formula  symmetry  theory  B0 [GPa]
LiNiTe2  R-3m  DFT-PBEsol  44
PdAgZn2  Fm-3m  hybrid DFT (HSE06)  118
Pb3ZnSTe3  Amm2  DFT-PBEsol  36
Ga3AlBN5  R3m  DFT-PBEsol  208
BaInP  P3m1  DFT-PBEsol  38
CaLaPdAg  F-43m  DFT-PBEsol  63
MnNi4  I4/m  DFT-PBEsol  202
CuAgSn  P4/nmm  PET-OMat-S (machine-learned potential)  67
Hf2MoNi  P4/mmm  DFT-PBEsol  165
Mg2CdZn2S5  I-4m2  PET-OMAD-S (machine-learned potential)  64
CaNbNO2  P4mm  DFT (r2SCAN)  103
K3Y2LuTe6  C2/m  hybrid DFT (HSE06)  30
WTa2Mo3  Cmm2  hybrid DFT (HSE06)  263
LiIn2AsTe2  I-4m2  LDA+SOC  37
Rb2NaNbSe4  I-42m  SevenNet-0 (machine-learned potential)  14
LuGa3Al2  P-3m1  MACE-MPA-0 (machine-learned potential)  69